Simulation summary

Calculations on an O atom (bonded to 2 In and 1 Zn; 2.77 Å from the defect) at an O vacancy holding two H (charge 0; as two H on metals; the missing O was bonded to 2 In and 1 Ga; nearest metals Ga at 1.7 Å, In at 2.0 Å, In at 2.4 Å, Ga at 3.3 Å and Zn at 3.8 Å) in amorphous InGaZnO4 of low density (4.75 g/cm³) with r2SCAN meta-GGA (remark: such values missed their lab check; a learned potential made the glass) yield a ¹⁷O quadrupolar coupling constant C_Q of 4.56 MHz and an EFG asymmetry parameter η of 0.17.